Compound, Space group, Case, Functional, Remark, Result
Sn2SiGe3, #156, +1% biaxial strain in the (0001) plane, r2SCAN+rVV10, -, average DOS within approximately ±0.2 eV of the Fermi level 0.034 states/eV per atom
Cu2Cd2N, #123, -, PBEsol+D3(BJ), -, average DOS within approximately ±0.2 eV of the Fermi level 0.369 states/eV per atom
Ag3Cu3Sn2, #6, -, PBE+D3(BJ), -, average DOS within approximately ±0.2 eV of the Fermi level 0.251 states/eV per atom
VSe2, -, "freestanding sheet, on the lattice of VS2", r2SCAN meta-GGA, doubtful, average DOS within approximately ±0.2 eV of the Fermi level 0.723 states/eV per atom
CuZn4O5, #160, -, GGA-PBE, -, average DOS within approximately ±0.2 eV of the Fermi level 0.331 states/eV per atom; near-E_F spin polarization -37.76 %; highest spin moment of any atom 0.296 μ_B
V3Mn3Pb2, #6, -, GGA-PBEsol, -, average DOS within approximately ±0.2 eV of the Fermi level 0.828 states/eV per atom; near-E_F spin polarization 17.22 %; highest spin moment of any atom 2.045 μ_B
MgZn3Bi2S, #123, -, r2SCAN meta-GGA, -, average DOS within approximately ±0.2 eV of the Fermi level 0.336 states/eV per atom
Ag3CuNi2Sn2, #6, -, GGA-PBEsol, -, average DOS within approximately ±0.2 eV of the Fermi level 0.446 states/eV per atom
SrLaCuO4, #107, -3% biaxial strain in the (001) plane, GGA-PBEsol, -, average DOS within approximately ±0.2 eV of the Fermi level 0.327 states/eV per atom; strain energy per atom 16.47 meV/atom; mean in-plane normal stress in the tension-positive convention -6.287 GPa
HfTe2, #164, -, r2SCAN meta-GGA, -, average DOS within approximately ±0.2 eV of the Fermi level 0.225 states/eV per atom; average v_F 4.697 10⁵ m/s
Hf3Cu4Ga2, #189, -, DFT-LDA, -, average DOS within approximately ±0.2 eV of the Fermi level 0.491 states/eV per atom
WTaS4, P-6m2, on the lattice of WReS4, vdW-DF-cx, -, average DOS within approximately ±0.2 eV of the Fermi level 0.386 states/eV per atom
TaTiN, P4/nmm, +0.5% biaxial strain in the (100) plane, GGA-PBEsol, -, average DOS within approximately ±0.2 eV of the Fermi level 0.982 states/eV per atom
MgIr2Al, Fm-3m, on the lattice of MgIr2Si, WC, -, average DOS within approximately ±0.2 eV of the Fermi level 0.298 states/eV per atom; average v_F 9.004 10⁵ m/s
LiP2VSe6, #5, -, rev-vdW-DF2, "doubtful: the average over energy may be far from the value at the Fermi level itself, and can even change the other way", average DOS within approximately ±0.2 eV of the Fermi level 0.525 states/eV per atom
Ni2Ge, #194, -, revPBE, -, average DOS within approximately ±0.2 eV of the Fermi level 0.644 states/eV per atom
Ti3AlN4, P3m1, -, DFT-LDA, -, average DOS within approximately ±0.2 eV of the Fermi level 0.620 states/eV per atom
CoGe, #166, -0.5% biaxial strain in the (11-20) plane, GGA-PBE, -, average DOS within approximately ±0.2 eV of the Fermi level 0.813 states/eV per atom; average v_F 3.518 10⁵ m/s; near-E_F spin polarization -21.67 %; highest spin moment of any atom 0.259 μ_B
CdGa2PbO6, #164, on the lattice of CdGa2SnO6, vdW-DF-cx, -, average DOS within approximately ±0.2 eV of the Fermi level 0.184 states/eV per atom
SrCuO2, #63, -, PBE+D3(BJ), -, average DOS within approximately ±0.2 eV of the Fermi level 0.178 states/eV per atom
rock-salt VN, Fm-3m, -, MS2, -, average DOS within approximately ±0.2 eV of the Fermi level 0.816 states/eV per atom; average v_F 4.356 10⁵ m/s
PdNiSi2, #26, -, GGA-PBEsol, -, average DOS within approximately ±0.2 eV of the Fermi level 0.260 states/eV per atom
Au, #139, -, RPBE, doubtful: it relaxed to a cell whose proportions differ from the given one's by over 8%, average DOS within approximately ±0.2 eV of the Fermi level 0.289 states/eV per atom; average v_F 13.88 10⁵ m/s; structural energy difference ΔE relative to the fcc phase 5.59 meV/atom
Ba2MnVO6, P4/mmm, -, r2SCAN meta-GGA, -, average DOS within approximately ±0.2 eV of the Fermi level 0.182 states/eV per atom; near-E_F spin polarization 69.79 %; highest spin moment of any atom 3.006 μ_B